Simulation summary

| Formula | Space group | Theory | Calculated band gap [eV] |
|---|---|---|---|
| Li2RaSiS4 | I-42m | N12 | 3.02 |